Compound  Space group  Method  Result
SrPdSn3  I4mm  DFT-r2SCAN  zz component of the Sr electric-field-gradient tensor in its principal axis system 1.53 ×10²¹ V/m²; EFG asymmetry (Sr) 0.00; Sr quadrupolar coupling constant CQ (absolute value) 11.3 MHz; maximum strontium nuclear quadrupole resonance (NQR) frequency 1.88 MHz
Rb2ZrCl2F4  C2/m  DFT-r2SCAN  zz component of the Rb electric-field-gradient tensor in its principal axis system 2.79 ×10²¹ V/m²; EFG asymmetry (Rb) 0.66; Rb quadrupolar coupling constant CQ (absolute value) 9.02 MHz; maximum rubidium nuclear quadrupole resonance (NQR) frequency 4.83 MHz; zz component of the Zr electric-field-gradient tensor in its principal axis system 17.6 ×10²¹ V/m²; EFG asymmetry (Zr) 0.35
LuBr2Cl  C2/m  r2SCAN+rVV10  zz component of the Lu electric-field-gradient tensor in its principal axis system -2.50 ×10²¹ V/m²; EFG asymmetry (Lu) 0.64; Lu quadrupolar coupling constant CQ (absolute value) 211 MHz; maximum lutetium nuclear quadrupole resonance (NQR) frequency 43.2 MHz; zz component of the Br electric-field-gradient tensor in its principal axis system -11.2 ×10²¹ V/m²; EFG asymmetry (Br) 0.19
Ca2IrCu  Amm2  DFT-r2SCAN  zz component of the Cu electric-field-gradient tensor in its principal axis system -4.50 ×10²¹ V/m²; EFG asymmetry (Cu) 0.48; Cu quadrupolar coupling constant CQ (absolute value) 24.0 MHz; maximum copper nuclear quadrupole resonance (NQR) frequency 12.4 MHz
LuNiGe2  Cmcm  DFT-r2SCAN  zz component of the Lu electric-field-gradient tensor in its principal axis system 9.39 ×10²¹ V/m²; EFG asymmetry (Lu) 0.15; Lu quadrupolar coupling constant CQ (absolute value) 792 MHz; maximum lutetium nuclear quadrupole resonance (NQR) frequency 169 MHz; zz component of the Ni electric-field-gradient tensor in its principal axis system -1.45 ×10²¹ V/m²; EFG asymmetry (Ni) 0.63
Bi4CoFe3O12  P1  r2SCAN+U  zz component of the Co electric-field-gradient tensor in its principal axis system 15.5 ×10²¹ V/m²; EFG asymmetry (Co) 0.09; Co quadrupolar coupling constant CQ (absolute value) 158 MHz; maximum cobalt nuclear quadrupole resonance (NQR) frequency 33.7 MHz
TlAg3HfTe4  P-43m  r2SCAN+rVV10  zz component of the Tl electric-field-gradient tensor in its principal axis system 0.00 ×10²¹ V/m²; zz component of the Ag electric-field-gradient tensor in its principal axis system -2.98 ×10²¹ V/m²; EFG asymmetry (Ag) 0.00; zz component of the Hf electric-field-gradient tensor in its principal axis system 0.00 ×10²¹ V/m²; zz component of the Te electric-field-gradient tensor in its principal axis system -10.6 ×10²¹ V/m²; EFG asymmetry (Te) 0.00
RbLi2ScSb2  P-3m1  r2SCAN+rVV10  zz component of the Sb electric-field-gradient tensor in its principal axis system 0.97 ×10²¹ V/m²; EFG asymmetry (Sb) 0.00; Sb quadrupolar coupling constant CQ (absolute value) 12.7 MHz; maximum antimony nuclear quadrupole resonance (NQR) frequency 3.82 MHz
C11H14N2O  C2/c  r2SCAN+rVV10  zz component of the O electric-field-gradient tensor in its principal axis system -16.8 ×10²¹ V/m²; EFG asymmetry (O) 0.28; O quadrupolar coupling constant CQ (absolute value) 10.4 MHz; maximum oxygen nuclear quadrupole resonance (NQR) frequency 3.07 MHz; zz component of the N electric-field-gradient tensor in its principal axis system -7.73 ×10²¹ V/m²; EFG asymmetry (N) 0.03
AgGa(SO4)2  C2/m  DFT-r2SCAN  zz component of the Ag electric-field-gradient tensor in its principal axis system -5.42 ×10²¹ V/m²; EFG asymmetry (Ag) 0.67; zz component of the Ga electric-field-gradient tensor in its principal axis system 1.63 ×10²¹ V/m²; EFG asymmetry (Ga) 0.94; Ga quadrupolar coupling constant CQ (absolute value) 6.74 MHz; maximum gallium nuclear quadrupole resonance (NQR) frequency 3.83 MHz
CsRh(SeO4)2  P-3  DFT-r2SCAN  zz component of the Se electric-field-gradient tensor in its principal axis system -6.96 ×10²¹ V/m²; EFG asymmetry (Se) 0.00
Ba3FeSb2O9  C2/m  r2SCAN+U  zz component of the Fe electric-field-gradient tensor in its principal axis system 16.2 ×10²¹ V/m²; EFG asymmetry (Fe) 0.08; zz component of the Sb electric-field-gradient tensor in its principal axis system 4.67 ×10²¹ V/m²; EFG asymmetry (Sb) 0.52; Sb quadrupolar coupling constant CQ (absolute value) 61.3 MHz; maximum antimony nuclear quadrupole resonance (NQR) frequency 17.6 MHz
La2FeInO6  P21/c  r2SCAN+U  zz component of the La electric-field-gradient tensor in its principal axis system -12.5 ×10²¹ V/m²; EFG asymmetry (La) 0.07; La quadrupolar coupling constant CQ (absolute value) 62.2 MHz; maximum lanthanum nuclear quadrupole resonance (NQR) frequency 13.3 MHz; zz component of the Fe electric-field-gradient tensor in its principal axis system -0.92 ×10²¹ V/m²; EFG asymmetry (Fe) 0.68
BaZnGaGe2  I-4m2  DFT-r2SCAN  zz component of the Ba electric-field-gradient tensor in its principal axis system 2.85 ×10²¹ V/m²; EFG asymmetry (Ba) 0.00; Ba quadrupolar coupling constant CQ (absolute value) 16.3 MHz; maximum barium nuclear quadrupole resonance (NQR) frequency 8.14 MHz; zz component of the Zn electric-field-gradient tensor in its principal axis system -0.35 ×10²¹ V/m²; EFG asymmetry (Zn) 0.00
Ti5Ga  P-62m  DFT-r2SCAN  zz component of the Ga electric-field-gradient tensor in its principal axis system -1.35 ×10²¹ V/m²; EFG asymmetry (Ga) 0.00; Ga quadrupolar coupling constant CQ (absolute value) 5.56 MHz; maximum gallium nuclear quadrupole resonance (NQR) frequency 2.78 MHz
Sc2Hf2Zr5  C2/m  DFT-r2SCAN  zz component of the Sc electric-field-gradient tensor in its principal axis system -1.10 ×10²¹ V/m²; EFG asymmetry (Sc) 0.94; Sc quadrupolar coupling constant CQ (absolute value) 5.86 MHz; maximum scandium nuclear quadrupole resonance (NQR) frequency 1.14 MHz; zz component of the Hf electric-field-gradient tensor in its principal axis system 5.35 ×10²¹ V/m²; EFG asymmetry (Hf) 0.76
Hf3Mn2In3  P-62m  DFT-r2SCAN  zz component of the Hf electric-field-gradient tensor in its principal axis system 19.3 ×10²¹ V/m²; EFG asymmetry (Hf) 0.40; Hf quadrupolar coupling constant CQ (absolute value) 1570 MHz; maximum hafnium nuclear quadrupole resonance (NQR) frequency 331 MHz; zz component of the Mn electric-field-gradient tensor in its principal axis system 0.29 ×10²¹ V/m²; EFG asymmetry (Mn) 0.00
LaPt3Al2  P6/mmm  DFT-r2SCAN  zz component of the La electric-field-gradient tensor in its principal axis system 2.54 ×10²¹ V/m²; EFG asymmetry (La) 0.00; La quadrupolar coupling constant CQ (absolute value) 12.6 MHz; maximum lanthanum nuclear quadrupole resonance (NQR) frequency 2.71 MHz; zz component of the Al electric-field-gradient tensor in its principal axis system -2.52 ×10²¹ V/m²; EFG asymmetry (Al) 0.00
Ti4VIr5  Pmmm  DFT-r2SCAN  zz component of the V electric-field-gradient tensor in its principal axis system -1.20 ×10²¹ V/m²; EFG asymmetry (V) 0.97; V quadrupolar coupling constant CQ (absolute value) 1.50 MHz; maximum vanadium nuclear quadrupole resonance (NQR) frequency 0.290 MHz
La3ScSi2  Immm  DFT-r2SCAN  zz component of the Sc electric-field-gradient tensor in its principal axis system 3.89 ×10²¹ V/m²; EFG asymmetry (Sc) 0.72; Sc quadrupolar coupling constant CQ (absolute value) 20.7 MHz; maximum scandium nuclear quadrupole resonance (NQR) frequency 4.19 MHz; zz component of the Si electric-field-gradient tensor in its principal axis system 1.63 ×10²¹ V/m²; EFG asymmetry (Si) 0.21
KNaCeBr6  P4_2nm  r2SCAN+rVV10  zz component of the K electric-field-gradient tensor in its principal axis system 0.36 ×10²¹ V/m²; EFG asymmetry (K) 0.98; K quadrupolar coupling constant CQ (absolute value) 0.522 MHz; maximum potassium nuclear quadrupole resonance (NQR) frequency 0.300 MHz; zz component of the Na electric-field-gradient tensor in its principal axis system 0.068 ×10²¹ V/m²; EFG asymmetry (Na) 0.37
AgPb2IrO6  R3  DFT-r2SCAN  zz component of the Ag electric-field-gradient tensor in its principal axis system 5.52 ×10²¹ V/m²; EFG asymmetry (Ag) 0.00
Fr2TlYBr6  Fm-3m  r2SCAN+rVV10  zz component of the Fr electric-field-gradient tensor in its principal axis system 0.00 ×10²¹ V/m²; zz component of the Tl electric-field-gradient tensor in its principal axis system 0.00 ×10²¹ V/m²; zz component of the Y electric-field-gradient tensor in its principal axis system 0.00 ×10²¹ V/m²; zz component of the Br electric-field-gradient tensor in its principal axis system 8.86 ×10²¹ V/m²; EFG asymmetry (Br) 0.00; Br quadrupolar coupling constant CQ (absolute value) 66.1 MHz
MnFeCo2  P4/mmm  DFT-r2SCAN  zz component of the Co electric-field-gradient tensor in its principal axis system -0.60 ×10²¹ V/m²; EFG asymmetry (Co) 0.44; Co quadrupolar coupling constant CQ (absolute value) 6.11 MHz; maximum cobalt nuclear quadrupole resonance (NQR) frequency 1.28 MHz
Sc3O2S2  C2/m  DFT-r2SCAN  zz component of the O electric-field-gradient tensor in its principal axis system 0.87 ×10²¹ V/m²; EFG asymmetry (O) 0.46; O quadrupolar coupling constant CQ (absolute value) 0.538 MHz; maximum oxygen nuclear quadrupole resonance (NQR) frequency 0.156 MHz; zz component of the S electric-field-gradient tensor in its principal axis system 0.97 ×10²¹ V/m²; EFG asymmetry (S) 0.60
YMg3Ag2  C2/m  DFT-r2SCAN  zz component of the Y electric-field-gradient tensor in its principal axis system 5.78 ×10²¹ V/m²; EFG asymmetry (Y) 0.49
Hg2GeI6  C2/m  r2SCAN+rVV10  zz component of the Ge electric-field-gradient tensor in its principal axis system -3.47 ×10²¹ V/m²; EFG asymmetry (Ge) 0.22; Ge quadrupolar coupling constant CQ (absolute value) 16.4 MHz; maximum germanium nuclear quadrupole resonance (NQR) frequency 2.73 MHz
ZnGa5Sn  P4/mmm  DFT-r2SCAN  zz component of the Zn electric-field-gradient tensor in its principal axis system -0.63 ×10²¹ V/m²; EFG asymmetry (Zn) 0.00; Zn quadrupolar coupling constant CQ (absolute value) 1.86 MHz; maximum zinc nuclear quadrupole resonance (NQR) frequency 0.557 MHz; zz component of the Sn electric-field-gradient tensor in its principal axis system -2.23 ×10²¹ V/m²; EFG asymmetry (Sn) 0.00
KGdBeF6  P21/m  DFT-r2SCAN  zz component of the K electric-field-gradient tensor in its principal axis system 0.75 ×10²¹ V/m²; EFG asymmetry (K) 0.78; K quadrupolar coupling constant CQ (absolute value) 1.10 MHz; maximum potassium nuclear quadrupole resonance (NQR) frequency 0.602 MHz; zz component of the Gd electric-field-gradient tensor in its principal axis system 9.15 ×10²¹ V/m²; EFG asymmetry (Gd) 0.63
MgPd14Au  Amm2  DFT-r2SCAN  zz component of the Mg electric-field-gradient tensor in its principal axis system -0.24 ×10²¹ V/m²; EFG asymmetry (Mg) 0.78; Mg quadrupolar coupling constant CQ (absolute value) 1.17 MHz; maximum magnesium nuclear quadrupole resonance (NQR) frequency 0.320 MHz
Tl2O  R-3m  r2SCAN+rVV10  zz component of the O electric-field-gradient tensor in its principal axis system -1.35 ×10²¹ V/m²; EFG asymmetry (O) 0.00; O quadrupolar coupling constant CQ (absolute value) 0.836 MHz; maximum oxygen nuclear quadrupole resonance (NQR) frequency 0.251 MHz
SnBiP2  R-3m  DFT-r2SCAN  zz component of the Sn electric-field-gradient tensor in its principal axis system 1.02 ×10²¹ V/m²; EFG asymmetry (Sn) 0.00; zz component of the Bi electric-field-gradient tensor in its principal axis system -2.01 ×10²¹ V/m²; EFG asymmetry (Bi) 0.00; Bi quadrupolar coupling constant CQ (absolute value) 20.6 MHz; maximum bismuth nuclear quadrupole resonance (NQR) frequency 3.43 MHz